Task: estimate the HSE06 on r2SCAN+rVV10 geometries result for TiO2 (anatase, 16 f.u.) with Ti partially replaced by 1 Ca and 2 Ta (lowest-energy configuration found, zero stress) (remark: the same calculation in r2SCAN+rVV10 missed its lab check; the rutile cell can't hold a distortion that may lower it; these methods wrongly put other TiO2 phases below rutile).
Answer: relative energy (rutile = 0) -73.7 meV per formula unit